Computed values

Compound, Space group, Case, Method, Remark, Result
elementary step HCOOH* → CHOH* + O* over Mo(321) in the presence of 1.2 adsorbed PhEt molecules per nm², -, "1.67 nm² cell, PhEt: ethylbenzene", r2SCAN+rVV10//rev-vdW-DF2, the same calculation in rev-vdW-DF2 missed its lab check on clean surfaces' barriers; the clean surface's cell may differ in width, "change in transition-state energy from the clean surface, with both energies relative to the gas 0.00 eV"
Cu, Fm-3m, "Ni-Cl pair (Ni on Cu's site and Cl on Cu's site), 108-site supercell, 4.41 Å apart, on lattice sites 4.37 Å apart, sharing 2 host neighbours", RPBE on rescaled r2SCAN geometries, the same calculation in r2SCAN missed its lab check on indium's pairs in Cu and Ag, binding energy (positive for attraction) 0.009 eV
"hydrogen-occupied oxygen vacancy (one H) in a-In-Al-Zn-O, metal atomic ratio In:Al:Zn = 3:1:2", -, mean value over the sites, DD-PBE0 + transition-state theory with r2SCAN prefactors, a learned potential made the glass; not checked against measurements; in r2SCAN it would probably ionise first at some sites, "log10 of the hop rate (s⁻¹) for the lowest-barrier jump of metal-bound H to form a hydroxyl, charge state +1, 100 °C 0.3; log10 of the hop rate (s⁻¹) for the lowest-barrier jump of metal-bound H to form a hydroxyl, charge state +1, 250 °C 3.9; log10 of the hop rate (s⁻¹) for the lowest-barrier jump of metal-bound H to form a hydroxyl, charge state +1, 400 °C 6.0"
hexagonal ZrB2 (zirconium diboride), "P6/mmm, #191", point defect Na_Zr, r2SCAN, not checked against measurements; may not be converged with the cell's size, solution energy of Na relative to bulk Na and bulk Zr 4.12 eV
dissociation of adsorbed CH3CH2OH into adsorbed CH3CH2O and H on the Ru(0001) surface precovered with 1.9 MeCp ligands per nm², -, lateral cell area: 1.59 nm², harmonic transition-state theory on RPBE//rev-vdW-DF2, any barrier to entering the layer is left out, "log10 of the reactive sticking probability at 300 °C, assuming no blocking by the layer -10.0"
amorphous Ga2O3 (a-Ga2O3), -, "Ga atom (bonded to 4 O; 3.09 Å from the defect) at interstitial H (charge +1; as a hydroxyl; nearest metals Ga at 2.5 Å, Ga at 2.5 Å, Ga at 2.6 Å, Ga at 2.8 Å and Ga at 2.8 Å)", r2SCAN, "not checked against measurements; a learned potential made the glass; without the cell's charged background, about 0.2 eV higher per unit of positive charge; with the core hole its sign may differ", Ga 1s XPS binding energy shift (initial-state approximation) referenced to the mean of all Ga sites in the defect-free film 0.19 eV; initial-state Ga 1s core-level binding energy shift relative to the same atom in the defect-free structure 0.07 eV
theta-aluminum oxide, -, "Mg_Al-N_O complex, charge +1, spin 1/2, on the O site with 3 Al at a mean 1.83 Å and the Al site with 6 O at a mean 1.93 Å, about C1 symmetry, nucleus: O with 3 Al at 1.76 to 1.88 Å, 2.56 Å from the atom with the most spin", r2SCAN on HSE06 geometries, -, oxygen-17 quadrupole coupling constant (QCC) 2.84 MHz; atomic spin population (Voronoi partitioning) 0.029 electrons
"Ge(110) with a full H monolayer, one per outermost Ge, plus 4.4 adsorbed O per nm²", -, "reaction O(g) → O(surface), A = 1.36 nm² per surface cell", HSE06//r2SCAN+rVV10, r2SCAN+rVV10 missed its lab check on metals, mean ΔE_rxn from zero up to this coverage -5.37 eV
"aqueous HfF3-OHf(OH)3 + H2O2 reaction (Hf–O cleaved, etchant O–O bond preserved, HfO2 cluster model)", -, "pathway other than the lowest located, new ligand first coordinates at the metal center, 3 additional waters treated explicitly, 1 molar etchant", PBE0-D3(BJ)/SMD//B3LYP-D4, "this method missed its lab check; the metal has fewer neighbors than in many solids, so may react far more easily than its film; the metal may hold too few waters; ωB97M-V's barriers on metals are below measured ones; forms with a further bridge, which can be much lower, were left out", "ΔG‡(25 °C, largest rise from reactants or any earlier minimum) 55.9 kJ mol⁻¹"
"Ta(NtBu)(NEt2)3 adsorbed on hydroxylated rutile SnO2(110), with 4.7 terminal OH and 4.7 bridging OH per nm²", -, "coverage 0.58 per nm², reacted: TaC16H40N4 (with H from the surface, on O)", HSE06-D3//r2SCAN+rVV10, not checked against measurements; depends on the slab's thickness; other products may be lower, adsorption energy of the reacted state relative to the gas-phase molecule (negative if exothermic) -2.01 eV
clean (111)-oriented Cu2O surface, -, "Si atom (bonded to 3 C and Cl) of intact adsorbed SiMe3Cl, surface coverage 0.81 nm⁻²", r2SCAN+rVV10, "another termination may be more stable; the surface is metastable, as it has a lower form; includes a rearrangement of the slab; at best metastable, as a reacted form is lower", shortest Si-C bond distance 1.85 Å; maximum Si–C bond length 1.86 Å; length of the Si–Cl bond 2.16 Å; Δz above the uppermost heavy atom of the adsorbate-free surface 3.0 Å
ordered Hf0.5Zr0.5O2, "Pc, #7", "point defect S_O, O site, 2 Hf + 2 Zr neighbours at a mean 2.19 Å, net moment 1 μB at charge +5 and 0 μB at charge +4, metastable form at charge +4", DD-r2SCAN, it has rearranged away from the named sites; one charge is never the lowest (negative U); an unsure charge correction; one vibration describes it poorly; a lower structure may be missing; such values missed their lab check, "S (q = +5, from the q = +4 geometry) 42; effective vibrational quantum ħΩ at charge +5 along the generalized coordinate Q between charge states +5 and +4 33 meV; S (q = +4, from the q = +5 geometry) 65; effective vibrational quantum ħΩ at charge +4 along the generalized coordinate Q between charge states +5 and +4 34 meV; spectral width of the emission at T = 0 K (e⁻ capture, initial q = +5) 0.46 eV"
amorphous InGaZnO_x (In/Ga/Zn molar ratio 1/2/1), -, "In atom (bonded to 5 O; 3.00 Å from the defect) at interstitial H (charge +1; as a hydroxyl; nearest metals Ga at 2.3 Å, Ga at 2.6 Å, In at 2.7 Å, Ga at 2.8 Å and In at 3.0 Å)", r2SCAN, "not checked against measurements; a learned potential made the glass; without the cell's charged background, about 0.2 eV higher per unit of positive charge; with the core hole its sign may differ", In 1s XPS binding energy shift (initial-state approximation) referenced to the mean of all In sites in the defect-free film -0.10 eV; initial-state In 1s core-level binding energy shift relative to the same atom in the defect-free structure 0.22 eV
monoclinic zirconium dioxide, "P2_1/c, #14", "Sr_Zr-Ta_Zr complex, charge 0, spin 1/2, about C1 symmetry, nucleus: O with 1 O at 2.09 Å and 4 Zr at 2.22 to 2.47 Å, 2.09 Å from the atom with the most spin", DD-PBE0 on HSE06 geometries, this charge is never the stable one, a_iso(¹⁷O) -75.0 MHz; ¹⁷O dipolar hyperfine coupling T (A∥ = a_iso + 2T) -69.8 MHz; oxygen-17 quadrupole coupling constant (QCC) -6.51 MHz; atomic spin population (Voronoi partitioning) 0.430 electrons
H3PO4-induced splitting of Ti(OH)2F-OTi(OH)3 (TiO2 model cluster) at its Ti–O bond under aqueous conditions, -, "pathway other than the lowest located, new ligand first coordinates at the metal center, 3 additional waters treated explicitly, 1 molar etchant", r2SCAN-D4/SMD//B3LYP-D4, "this method missed its lab check; the metal has fewer neighbors than in many solids, so may react far more easily than its film; the metal may hold too few waters; ωB97M-V's barriers on metals are below measured ones; forms with a further bridge, which can be much lower, were left out", "ΔG‡(25 °C, largest rise from reactants or any earlier minimum) 47.2 kJ mol⁻¹"
amorphous LaAlO3, -, "one H2O molecule, at one cell's bottleneck, centred 1.14 Å from the nearest atom of the undisturbed glass, closest contact H to O 1.40 Å", transition-state theory on r2SCAN+rVV10, "not checked against measurements; a learned potential made the glass; bonds of the glass change; for the intact gas, which may also react with the glass; the gas reacts beyond the saddle; one of the path's saddles is unconfirmed, so the barrier may be too low; a lower path may be missing; uncertain by an order of magnitude or more; a real film may be far more permeable", "cell-specific log10 permeability (mol/(m s Pa), dilute gas, T = 200 °C) -33.2; cell-specific log10 permeability (mol/(m s Pa), dilute gas, T = 400 °C) -28.3"